Computed values

Compound; Space group; System; Theory; Remark; Electronic DOS in a window of about ±0.2 eV centered on the Fermi energy [states/eV per atom]
(100) Sc₅SiTe₄ surface; #87; 18.2 Å film; HSE12s; -; 0.379
Sc₃Zr₂Co₂; -; (001)-oriented film, about 15 Å thick (on the ordered crystal's own axes); LDA+SOC; -; 1.318
Hf2ZrNbN3; R3m; -; r²SCAN+rVV10+SOC; -; 0.425
(100) AgSn₅ surface; #65; 5.0 Å film; r2SCAN; -; 0.384
(101̄0) Hf₃NbAl₂ surface; #164; 8.3 Å film; PBEsol; -; 0.927
PtSi; I4/mcm; (101) surface, 8.0 Å film; r²SCAN+SOC; -; 0.453
SrLaGe₄; #119; -; BEEF-vdW; -; 0.403
(112̄0) GeSi₃C surface; #166; 5.4 Å film; LDA; -; 0.298
(001) NbRhNi₂ surface; #59; 13.8 Å film; PBEsol; -; 0.678
NbMo; Pm-3m; (110) surface, 11.3 Å film; LDA; -; 0.853
(110) Hf₄RhIn surface; #123; 4.6 Å film; PBEsol; -; 1.125
Hf3TiTe8; R-3m; sheet, 3 layers; HSE06+D3(BJ); doubtful; 0.130